[DFT-r2SCAN] rutile germanium oxide, Zr_Ge: nearest-neighbour Zr–O distance, charge state +1 = 1.94 Å, Zr displacement from the ideal lattice site, charge state +1 = 0.32 Å, nearest-neighbour Zr–O distance, charge state 0 = 2.03 Å, Zr displacement from the ideal lattice site, charge state 0 = 0.01 Å
[DD-RSH-CAM] alpha-aluminium oxide, Zr_Al: nearest-neighbour Zr–O distance, charge state +1 = 1.97 Å, Zr displacement from the ideal lattice site, charge state +1 = 0.14 Å, nearest-neighbour Zr–O distance, charge state 0 = 1.99 Å, Zr displacement from the ideal lattice site, charge state 0 = 0.15 Å, nearest-neighbour Zr–O distance, charge state -1 = 2.11 Å, Zr displacement from the ideal lattice site, charge state -1 = 0.15 Å